| Crystal | Symmetry | System | Theory | Remark | Result |
|---|---|---|---|---|---|
| indium gallium nitride (In6GaN7) | R3 | [1-100] axis strained uniaxially by +1.2% | GGA-PBEsol | - | calculated energy band gap 0.0 eV |
| GaIn3NAs3 | R3m | 4 GPa | r²SCAN | - | volume change -5.485 % |
| TiFePd2 | I4/mmm | - | SevenNet-l3i5 (machine-learned potential) | - | bulk modulus 206 GPa |
| In3AsS3 | Cm | - | MACE-MPA-0 (machine-learned potential) | - | arithmetic mean of the Voigt and Reuss shear moduli 12.46 GPa; E_VRH 32.68 GPa; Poisson's ratio (Hill) 0.311; longitudinal wave speed c_L in a polycrystal 3.283 km s⁻¹; speed of sound (shear waves, polycrystal) 1.718 km s⁻¹; Θ_D (elastic) 186.3 K |
| Ti10TaNb | C2/m | +1.2% biaxial strain in the (001) plane | r²SCAN | - | a-axis length 8.266 Å; lattice constant b 8.287 Å; unit-cell parameter c 6.474 Å; ρ 5.947 g/cc; average nearest-neighbor distance ⟨d_NN⟩ 2.886 Å; smallest first-neighbour distance of tantalum 2.916 Å |
| Cr4MgGa | P4/nmm | - | r²SCAN | not the ground state; doubtful: the cells may be in different spin or electronic states, so their differences needn't come from the stated change | elastic tensor component C33 138.9 GPa; elastic tensor component C44 96.26 GPa |
| GdRuGe2 | P21/m | - | PBEsol+SOC | - | DOS within ~0.2 eV of E_F 0.497 states/eV per atom; maximum local spin moment 6.735 μ_B; max. abs. orbital moment on a single atom 0.071 μ_B |
| ZnSn2O2Cl2 | C2/m | - | HSE | - | V/N 21 Å^3/atom |